DFT results

According to RPBE on r²SCAN geometries, dissolved Rh in VN (P-6m2) (rich limits set by the pure elements or spontaneous vacancies, ignoring other compounds) (remark: the same calculation in r2SCAN missed its lab check; may not be converged with the cell's size; this route is in doubt) has an equilibrium activation energy of diffusion by N vacancies, from its most stable site (V-rich) of 5.23 eV and an equilibrium activation energy of diffusion by N vacancies, from its most stable site (N-rich) of 11.07 eV.